compound  space group  system  functional  remark  result
alpha-quartz GeO2  P3121  Ti on Ge's site, with the pure elements as reservoirs  r²SCAN with HSE06 band edges  not checked against measurements  energy of defect formation with the Fermi level at the gap centre -4.27 eV; defect charge state q (E_F at midgap) 0.00 e
3C-SiC  F-43m  B on C's site, 3C polytype, charge +1, spin 1, about C3v symmetry  DD-PBE0 on HSE06 geometries  the ground state is unsure  total spin-up minus spin-down population of the B atoms 0.57 electrons; total spin-up minus spin-down population of the C atoms 1.05 electrons; total spin-up minus spin-down population of the Si atoms 0.38 electrons
Si–O bond cleavage in Si(OSiH3)3-OH (SiO2 cluster model) by HF2⁻ and NH4⁺ in aqueous solution  -  associative reaction path, 1 M etchant as a preformed complex, 3 added explicit waters  ωB97M-V/SMD//B3LYP-D4  this method missed its lab check  E_el(reactant complex) − E_el(separated reactants) -43.5 kJ mol⁻¹; ΔE_elec of TS1 (Si-F formation) vs. separated reactants -22.5 kJ mol⁻¹; first-intermediate (adduct) electronic energy relative to the free reactants -44.8 kJ mol⁻¹; electronic energy of the hydrogen-transfer transition state (TS2) referenced to the infinitely separated reactants -33.6 kJ mol⁻¹; electronic energy change on forming the second intermediate (an adduct) from the isolated reactants -48.4 kJ mol⁻¹; electronic energy of the third saddle point (Si-O breaking) relative to the separated-reactant limit -28.9 kJ mol⁻¹
gaseous tetrafluoroethylene (C2F4)  -  F atom (bonded to C; one of 4 alike), free gas-phase molecule  RPBE ΔSCF on r²SCAN+rVV10 geometries  -  F 1s XPS binding energy on the vacuum scale with single-line experimental calibration 694.69 eV; F 1s core-level shift (CLS) from the line of F bound to H in gas-phase HF 0.38 eV
bixbyite In2O3  Ia-3  As on O's site, charge +1, As relaxed off the site  DFT (r2SCAN)  -  minimum arsenic–oxygen separation within the combined coordination environment of As and its starting site 1.88 Å; As–O stretching force constant for the nearest O among the neighbors of As and of its initial site 13.2 eV/Å²; minimum arsenic–indium separation within the combined coordination environment of As and its starting site 2.40 Å; As–In stretching force constant for the nearest In among the neighbors of As and of its initial site 13.5 eV/Å²; interatomic distance from As to each of its 2nd to 3rd nearest In among the neighbours of As and of its original site 2.59 Å; longitudinal force constant between As and each of the 2nd to 3rd nearest In atoms neighboring it or its starting site 7.2 eV/Å²
ZrN  Fm-3m  F trapped at a vacancy of Zr, F with 3 Zr and 4 N neighbors, incl. Zr vacancy formation, μ_F from HF with H2 as product, μ_Zr from pure Zr  PBEsol on rescaled r²SCAN geometries  not checked against measurements  heat of solution without zero-point correction 4.89 eV; E_sol incl. r2SCAN ZPE 4.85 eV
AlN (wurtzite), Ca content 8.33% and Ti content 8.33% of cation sites  -  film orientation (0001), 0% biaxial strain, Al40Ca4Ti4N48 simulation cell, one quasi-random structure  r²SCAN+rVV10  -  mean Born effective charge of Al, ⊥ c 2.59 e; mean Z*_33 of Al (3 ∥ c) 2.73 e; mean Born effective charge of Ca, ⊥ c 2.17 e; mean Z*_33 of Ca (3 ∥ c) 2.38 e; mean Born effective charge of Ti, ⊥ c 3.46 e; mean Z*_33 of Ti (3 ∥ c) 3.89 e
low-density non-crystalline InGaZnO4 (mass density 5.53 g/cm³)  -  Zn atom (bonded to 3 O and 1 H; to 4 O without the defect; 1.72 Å from the defect) at an O vacancy holding one H (charge -1; as H on metal; the missing O was bonded to 1 In, 1 Ga and 2 Zn; nearest metals Ga at 1.9 Å, Zn at 2.0 Å, In at 2.2 Å, Zn at 2.7 Å and Ga at 3.5 Å)  LAK on r²SCAN geometries  such values missed their lab check; a learned potential made the glass; it may ionize in a larger cell; metals trap two of the electrons, and in HSE06 such forms are almost never as stable as charge +1; the sign means little, as η is near 1  C_Q (e²qQ/h) of ⁶⁷Zn 17.1 MHz
gas-phase dissociation GeH(OMe)3 → GeH(OMe)2 + OCH3  -  -  B2GP-PLYP-D3(BJ)//ωB97X-D3(BJ)  not checked against measurements  bond dissociation energy D_0 3.93 eV
α-Al2O3  R-3c  In on Al's site  hybrid DFT (HSE06)  the host's gap may be too narrow  charge-state transition level (0/-2) referenced to the VBM 7.41 eV; charge-state transition level (0/-2) under the CBM 0.70 eV
In-Ga-Zn oxide (amorphous, 1:2:1 metal atomic ratio)  -  Zn atom (neighbours O at 1.91, 1.94, 2.06 and 2.10 Å; nearest metal Zn at 2.77 Å; 3.77 Å from the defect) at interstitial H (charge +1; as a hydroxyl; nearest metals Ga at 2.5 Å, Ga at 2.5 Å, In at 2.6 Å, Ga at 2.9 Å and Ga at 3.3 Å)  HSE06 ΔSCF on r²SCAN geometries  not checked against measurements; a learned potential made the glass; without the cell's charged background, about 0.2 eV higher per unit of positive charge  Zn 2p core-level binding energy shift relative to the Zn average in the defect-free film 0.30 eV
C  Fd-3m  Hf on C's site, net spin 0 μB at charge 0 and 1 μB at charge -1  hybrid DFT (HSE06)  -  charge-state transition level (0/-1) referenced to the VBM 5.02 eV; charge-state transition level (0/-1) under the CBM 0.28 eV
pair of neutral C and Cd atoms in vacuum  -  lowest electronic state found, head-on collision, vs. center-of-mass energy  scalar-relativistic PBE0  not checked against measurements  closest-approach distance at 1 eV 1.669 Å; closest-approach distance at 3 eV 1.544 Å; closest-approach distance at 10 eV 1.331 Å; closest-approach distance at 30 eV 1.091 Å; closest-approach distance at 100 eV 0.830 Å; closest-approach distance at 300 eV 0.625 Å
Rh(ads) on the MnP-type RhSi(011) surface (Si termination)  -  lowest-energy termination, no surface reconstruction  DFT (r2SCAN)  not checked against measurements; may include the magnetism of the slab's underside; uses lower magnetic states in which it wasn't relaxed  Vineyard hopping prefactor ν across [100] 6.6 THz; ν_imag at the saddle point (magnitude), across [100] 2.3 THz
the reaction CH2CHC(O)CHCCHC* + O* → CHCHC(O)CHCCHC* + OH* on Ni(111)  -  -  r²SCAN+rVV10//rev-vdW-DF2  not checked against measurements  Δ_rE for separately adsorbed species 0.12 eV
monoclinic ZrO2  -  As_O center, charge +2, spin 1/2, on the O site with 3 Zr at a mean 2.09 Å, about C1 symmetry, nucleus: Zr with 6 O at 2.03 to 2.34 Å and 1 As at 2.86 Å, 2.86 Å from the atom with the most spin  DD-PBE0 on HSE06 geometries  this charge is never the stable one; the isotropic part is numerically unsure by about 3 MHz; the isotropic part lacks core polarization  isotropic hyperfine parameter a for zirconium-91 -37.2 MHz
dissociative electron capture by gaseous BH2(OH) to give BH(OH) + H⁻  -  -  ωB97M-V//ωB97X-D3(BJ)  not checked against measurements  0 K thermochemical limit for the reaction 3.69 eV
gas-phase reaction BCl2(OMe) → BCl(OMe) + Cl  -  -  ωB97M-V//PBE0-D3(BJ)  not checked against measurements  bond strength as the dissociation enthalpy at T = 298 K 511.1 kJ mol⁻¹; ΔG_rxn at 298 K and 1 bar 470 kJ mol⁻¹; ΔG_rxn at 500 K and 1 bar 441 kJ mol⁻¹; ΔG_rxn at 700 K and 1 bar 412 kJ mol⁻¹
amorphous Si3N4 with 4.3 NH2 and 4.3 NH per nm²  -  MoCl5 adsorbed on a full inhibitor layer of trichloro(propyl)silane (bound by Si(nPr)Cl3 + H* → SiC3H7Cl2* + HCl; 2.6 per nm²), less one molecule per cell,, 1.16 nm² cell  transition-state theory on HSE06-D3(BJ)//r²SCAN+rVV10  not checked against measurements; one patch of a glass that a learned potential made; the slab has a lower form; with estimated vibrations  log10 of the molecular desorption rate constant in s⁻¹ at 250 °C 10.0; log10 of the molecular desorption rate constant in s⁻¹ at 400 °C 12.0
gas-phase dissociative electron attachment e⁻ + IrCp(CO) → Ir(CO) + Cp⁻  -  -  B2GP-PLYP-D3(BJ)//ωB97X-D3(BJ)  not checked against measurements; a ground state's spin is unsure  0 K thermochemical limit for the reaction 1.41 eV
bare Si(100), with buckled dimers (p(2×2))  -  reaction SiCl4 → SiCl3* + Cl* (dissociative adsorption), slab area 1.18 nm² per cell  r²SCAN+rVV10  -  ZPVE correction to ΔE‡ referenced to the adsorbed reactants -0.02 eV; zero-point vibrational energy (ZPVE) correction to the transition state energy with respect to the isolated reactants -0.01 eV; zero-point correction to the adsorption energy of the unreacted molecule 0.01 eV; zero-point correction to the reaction energy (from the separated reactants to the product) 0.03 eV
α-quartz SiO2  -  V_Si–H_i pair, charge +1, C1 symmetry, local vibrational mode: the highest of 3 found about its light atoms, mainly a stretch of O-H  RPBE at r²SCAN's lattice  further local modes may be missing; may depend on the cell's size and k-points  harmonic wavenumber 3732 cm^-1
freestanding HfO2 membrane with (110) faces and 6 cation layers, derived from the tetragonal P42/nmc polymorph  -  top and bottom surfaces each with 1 additional O bonded as peroxide per 26 Å² in-plane cell, indices in the 3.6 × 3.6 × 5.2 Å basis  PBEsol on r²SCAN+rVV10 geometries  not checked against measurements  bulk energy difference ΔE, parent phase minus monoclinic (P21/c) phase 134.8 meV per cation
Al  Fm-3m  Sb on Al's site at the 1/2⟨110⟩ edge dislocation, Burgers vector b = 1/2⟨110⟩, ξ = ⟨112⟩, glide on (111), linear defect density of 1 per 9.8 Å  DFT-PBEsol  -  nearest-neighbor distance of Sb at the dislocation core 2.85 Å; Löwdin Q(Sb), core site 0.28 e; distance r from the core center, most stable site 1.7 Å; Voronoi excess volume of its most favourable core site before segregation 7.5 %
diamond-cubic Ge  Fd-3m  Cl_Ge center  DD-RSH-CAM  -  nearest-neighbour Cl–Ge distance, charge state +1 2.49 Å; Cl off-site displacement, q = +1 0.49 Å; nearest-neighbour Cl–Ge distance, charge state 0 2.53 Å; Cl off-site displacement, q = 0 0.97 Å; nearest-neighbour Cl–Ge distance, charge state -1 2.38 Å; Cl off-site displacement, q = -1 1.44 Å
gas-phase dissociative ionization e⁻ + TiCpF → TiCp⁺ + F + 2 e⁻  -  -  ωB97M-V//ωB97X-D3(BJ)  not checked against measurements  0 K thermochemical limit for the reaction 12.16 eV
TiO2 (rutile)  -  (111) film at +2% biaxial strain, space group C2, the ideal rutile cell's axes a ≤ b, single domain at 0 K and fixed strain  r²SCAN+rVV10 with PBEsol's Born charges and ε∞  this method missed its lab check; functionals give different space groups; undoped rutile TiO2 comes out much too soft  out-of-plane differential permittivity averaged over fields from −1 to +1 MV/cm 237; out-of-plane induced polarization at 1 MV/cm 20.92 μC cm⁻²; out-of-plane energy storage density at 1 MV/cm 10.39 J/cm³
Si0.5Ge0.5(100)-(2×1), with one Cl on each dimer atom  -  etch step (*Ge)2GeCl2 → the surface without it + GeCl2(g) (GeCl2 leaving; once the site has reacted with 1 Cl2), at a site where one Ge atom starts bonded to Cl at 2.14, Cl at 2.25, Ge at 2.43, Ge at 2.53 Å, 1.22 nm² cell  HSE06-D3(BJ)//r²SCAN+rVV10  r2SCAN+rVV10 missed its lab check on desorption; includes the strain of a crowded layer; one random arrangement of the alloy  reaction energy to the separated products 1.00 eV; ΔE_des of the gaseous product 0.42 eV
a-In-Ga-O (cation ratio In:Ga = 3:1)  -  O atom (bonded to 4 In at 2.03 to 2.19 Å), quenched structure 2, no defects  HSE06 on r²SCAN geometries  such values missed their lab check; a learned potential made the glass  C_Q (e²qQ/h) of ¹⁷O 2.04 MHz
O3≡Ge• dangling bond near the GeO2/Ge(001) interface  -  3.7 Å into the amorphous GeO2 from interface 2, total charge 0, reaction: Ge-H → bare Ge + H on a nearby anion  hybrid DFT (HSE06)  one path at one site in one model; not checked against measurements  forward activation energy 1.13 eV; E_TS − E_FS 0.06 eV; energy of reaction (final minus initial state) 1.07 eV
amorphous Si2N2O functionalized with NH2 at 1.7/nm², OH at 3.4/nm² and NH at 3.4/nm²  -  MoOCl4 adsorbed, cell footprint 1.18 nm², gas pressure set to 10 Pa  transition-state theory on rev-vdW-DF2//r²SCAN+rVV10  not checked against measurements; one patch of a glass that a learned potential made; the slab has a lower form  log10(equilibrium coverage) of the molecularly adsorbed species at 250 °C, as a fraction of sites and with reactions neglected -4.7
trisilylamine adsorbed on bare Ru(0001)  -  coverage 0.99 per nm², reacted: split into Si3NH6 (on Ru) and 3 × H (on Ru), 3 Si-H bonds opened  rev-vdW-DF2  -  shortest bond length between an Si atom of the adsorbate and an Ru atom of the surface 2.37 Å